Calculated properties

Compound  Space group  Case  Theory  Remark  Result
alpha-Al2O3  R-3c  Zr on Al's site next to interstitial H, charge -1, spin 1/2, about C1 symmetry, nucleus: O with 3 Al at 1.82 to 1.92 Å and 1 Zr at 2.07 Å, 2.07 Å from the atom with the most spin  r²SCAN on HSE06 geometries  -  e²qQ/h for ¹⁷O 2.68 MHz; net spin within the atom's Voronoi cell 0.045 electrons
MgO  -  boron dopant on a magnesium site neighboring a boron dopant on a magnesium site (B<sub>Mg</sub>–B<sub>Mg</sub>), charge +1, spin 1/2, about C2 symmetry, nucleus: O with 6 Mg at 2.01 to 2.13 Å, 4.05 Å from the atom with the most spin, mean of 2 alike  r²SCAN on HSE06 geometries  this charge is never the stable one  e²qQ/h for ¹⁷O -0.27 MHz; net spin within the atom's Voronoi cell 0.002 electrons
m-HfO<sub>2</sub>  -  aluminum dopant on a hafnium site neighboring interstitial copper (Al<sub>Hf</sub>–Cu<sub>i</sub>), charge +1, spin 1/2, about C1 symmetry, nucleus: O with 1 Cu at 1.95 Å and 3 Hf at 2.14 to 2.23 Å, 1.95 Å from the atom with the most spin  r²SCAN on HSE06 geometries  -  e²qQ/h for ¹⁷O -3.37 MHz; net spin within the atom's Voronoi cell 0.097 electrons
monoclinic ZrO<sub>2</sub>  -  carbon dopant on an oxygen site neighboring a calcium dopant on a zirconium site (C<sub>O</sub>–Ca<sub>Zr</sub>), charge -1, spin 1/2, on the O site with 3 Zr at a mean 2.09 Å, about C1 symmetry, nucleus: O with 3 Zr at 2.04 to 2.16 Å, 2.74 Å from the atom with the most spin  r²SCAN on HSE06 geometries  the sign means little, as η is near 1  e²qQ/h for ¹⁷O 0.37 MHz
α-quartz SiO<sub>2</sub>  P3<sub>2</sub>21, trigonal  sulfur dopant on an oxygen site neighboring a vacancy on the silicon sublattice (S<sub>O</sub>–V<sub>Si</sub>), charge +1, spin 1/2, about C1 symmetry, nucleus: O with 1 Si at 1.59 Å, 2.07 Å from the atom with the most spin  PBEsol on HSE06 geometries  this charge is never the stable one; the sign means little, as η is near 1  e²qQ/h for ¹⁷O -4.73 MHz
monoclinic Ga<sub>2</sub>O<sub>3</sub>  -  iron dopant on a gallium site neighboring an indium dopant on a gallium site (Fe<sub>Ga</sub>–In<sub>Ga</sub>), charge +1, spin 2, on the Ga site with 6 O at a mean 2.00 Å and the Ga site with 6 O at a mean 2.00 Å, about C1 symmetry, nucleus: O with 1 Fe at 1.85 Å and 2 Ga at 1.88 to 2.01 Å, 1.85 Å from the atom with the most spin  r²SCAN on HSE06 geometries  the ground state is unsure  e²qQ/h for ¹⁷O 4.85 MHz; net spin within the atom's Voronoi cell 0.095 electrons
zircon-type HfSiO<sub>4</sub>  -  aluminum dopant on a silicon site neighboring a silicon-on-hafnium antisite defect (Al<sub>Si</sub>–Si<sub>Hf</sub>), charge 0, spin 1/2, about C1 symmetry, nucleus: O with 1 Si at 1.63 Å and 2 Hf at 2.13 to 2.24 Å, 4.92 Å from the atom with the most spin  DD-PBE0 on HSE06 geometries  a lower, rearranged state exists; the sign means little, as η is near 1  e²qQ/h for ¹⁷O -2.80 MHz
cubic Y2O3  Ia-3  F on O's site next to N on O's site, charge +1, spin 1/2, about C1 symmetry, nucleus: O with 4 Y at 2.26 to 2.30 Å, 2.95 Å from the atom with the most spin  r²SCAN on HSE06 geometries  -  e²qQ/h for ¹⁷O -0.67 MHz; net spin within the atom's Voronoi cell 0.025 electrons
ordered Hf<sub>0.5</sub>Zr<sub>0.5</sub>O<sub>2</sub>  Pc, monoclinic  aluminum dopant on a hafnium site neighboring a nitrogen dopant on an oxygen site (Al<sub>Hf</sub>–N<sub>O</sub>), polar orthorhombic phase, Hf and Zr in alternate (001) planes, charge -1, spin 1/2, on the O site with 2 Hf and 1 Zr at a mean 2.11 Å, about C1 symmetry, nucleus: O with 2 Zr at 2.04 to 2.14 Å and 1 Hf at 2.13 Å, 2.89 Å from the atom with the most spin  r²SCAN on HSE06 geometries  this charge is never the stable one  e²qQ/h for ¹⁷O 1.65 MHz; net spin within the atom's Voronoi cell 0.019 electrons